compound & case & theory & d_min(C–Ru), adsorbate C to surface Ru [Å] & length of the longest C-C bond within the adsorbed species [Å] \\
\hline
CCHC(C)CHCHCC on CO/Ru(0001) at a precoverage of 3.9 CO/nm² & 1.02 nm² cell & rev-vdW-DF2 & 1.93 & 1.47 \\